{"compound": "Zr3InC2Sb", "space_group": "R3m", "method": "r2SCAN", "volume per atom [Å³ per atom]": 17.8}
{"compound": "In17RuWMo2O36", "space_group": "P1", "method": "r2SCAN", "volume per atom [Å³ per atom]": 12.2}
{"compound": "Ir6CdSn2B3", "space_group": "P-62m", "method": "r2SCAN", "volume per atom [Å³ per atom]": 14.9}
{"compound": "ZrCoGa2", "space_group": "I4mm", "method": "r2SCAN", "volume per atom [Å³ per atom]": 15.1}